DFT results

GaAl$_{2}$PAs$_{2}$ (I$\bar{4}$m2), +2% strain applied along the [001] axis by PET-MAD-S 1.6 (machine-learned potential) => energy relative to the unstrained cell 2.078 meV/atom, uniaxial stress, positive in tension 1.538 GPa
BaAgSeF (P4/nmm), +3% uniaxial strain along [100] by DFT (PBEsol) => energy relative to the unstrained cell 4.256 meV/atom, uniaxial stress, positive in tension 2.114 GPa
ordered In$_{0.25}$Al$_{0.75}$Sb$_{0.25}$As$_{0.75}$ (P3m1), +1.5% equibiaxial strain in (10$\bar{1}$0) by PET-OMat-S (machine-learned potential) => energy relative to the unstrained cell 4.176 meV/atom, mean in-plane stress, positive in tension 1.647 GPa
LaScTa2O8 (C2), -2% (100) biaxial strain by r2SCAN meta-GGA => energy relative to the unstrained cell 9.860 meV/atom, mean in-plane stress, positive in tension -6.607 GPa
Ag3AlGa2O6 (C2/m), +1% uniaxial strain along [001] by CHGNet 0.3.0 (machine-learned potential) => energy relative to the unstrained cell 0.496 meV/atom, uniaxial stress, positive in tension 1.327 GPa
LiZrRhSn (F$\bar{4}$3m), -0.75% equibiaxial strain in (001) by r2SCAN meta-GGA => energy relative to the unstrained cell 1.460 meV/atom, mean in-plane stress, positive in tension -1.524 GPa
tetragonal scheelite LuNbO$_{4}$, (001) biaxial strain, ε$_{∥}$ = +1%, ε$_{⊥}$ = 0 by r2SCAN meta-GGA => energy relative to the unstrained cell 3.056 meV/atom, mean in-plane stress, positive in tension 4.010 GPa
B4PAsSb2 (R3m), -1% uniaxial strain along [11-20] by DFT (PBEsol) => energy relative to the unstrained cell 1.215 meV/atom, uniaxial stress, positive in tension -2.592 GPa
MgCdZn2O4 (I-4m2), +2% biaxial strain in the (001) plane by DFT-LDA => energy relative to the unstrained cell 7.213 meV/atom, mean in-plane stress, positive in tension 5.372 GPa
BiSeBr (P6$_{3}$mc), (0001) biaxial strain, ε$_{∥}$ = +2.25%, ε$_{⊥}$ = 0 by PET-MAD-S 1.6+D3(BJ) (machine-learned potential) => energy relative to the unstrained cell 6.588 meV/atom, mean in-plane stress, positive in tension 1.433 GPa
bixbyite In$_{2}$O$_{3}$ (Ia$\bar{3}$), +1.2% equibiaxial strain in (001) by DFT (PBEsol) => energy relative to the unstrained cell 2.761 meV/atom, mean in-plane stress, positive in tension 2.781 GPa
chalcopyrite CdSnAs$_{2}$, +0.8% equibiaxial strain in (110) by r2SCAN meta-GGA => energy relative to the unstrained cell 1.159 meV/atom, mean in-plane stress, positive in tension 0.814 GPa
CaBi2O6 (P-31m), -0.5% biaxial strain in the (0001) plane by r2SCAN meta-GGA => energy relative to the unstrained cell 0.557 meV/atom, mean in-plane stress, positive in tension -1.215 GPa
BaHfBi2 (R-3m), -2% biaxial strain in the (0001) plane by PET-OMat-S (machine-learned potential) => energy relative to the unstrained cell 4.959 meV/atom, mean in-plane stress, positive in tension -1.126 GPa
PdO2 (P63mc), +0.5% biaxial strain in the (0001) plane by r²SCAN+D3(BJ) => energy relative to the unstrained cell 0.624 meV/atom, mean in-plane stress, positive in tension 1.888 GPa
MgHg3S4 (P3m1), +6.75% shear strain between [1-100] and [0001] by vdW-DF-cx => energy relative to the unstrained cell 3.435 meV/atom, shear stress 0.643 GPa
Pb2MgSSe2 (Imm2), -0.75% uniaxial strain along [100] by DFT (PBEsol) => energy relative to the unstrained cell 0.314 meV/atom, uniaxial stress, positive in tension -0.540 GPa
Ag$_{5}$Sn (P$\bar{6}$2m), -2% equibiaxial strain in (0001) by PET-OMat-S (machine-learned potential) => energy relative to the unstrained cell 5.501 meV/atom, mean in-plane stress, positive in tension -2.526 GPa
zinc-blende MgSe (F$\bar{4}$3m), +1.2% equibiaxial strain in (111) by TM => energy relative to the unstrained cell 1.984 meV/atom, mean in-plane stress, positive in tension 1.028 GPa
B3NP2 (Imm2), +1.5% uniaxial strain along [010] by DFT (PBEsol) => energy relative to the unstrained cell 3.068 meV/atom, uniaxial stress, positive in tension 6.894 GPa
ordered CdSn$_{0.5}$Ge$_{0.5}$P$_{2}$ (I$\bar{4}$), +2.4% equibiaxial strain in (100) by r2SCAN meta-GGA => energy relative to the unstrained cell 7.991 meV/atom, mean in-plane stress, positive in tension 2.172 GPa
BeZnSe$_{2}$ (P$\bar{4}$m2), -2% strain applied along the [001] axis by CHGNet 0.3.0 (machine-learned potential) => energy relative to the unstrained cell 1.267 meV/atom, uniaxial stress, positive in tension -0.920 GPa
ordered NbOI$_{0.5}$Br$_{1.5}$ (P1), +3% axial strain along [010] at fixed cross-section by r²SCAN+D3(BJ) => energy relative to the unstrained cell 6.913 meV/atom, uniaxial stress, positive in tension 2.996 GPa
SbSO (I4/mmm), +1% strain applied along the [110] axis by HSE06 hybrid DFT => energy relative to the unstrained cell 1.083 meV/atom, uniaxial stress, positive in tension 1.988 GPa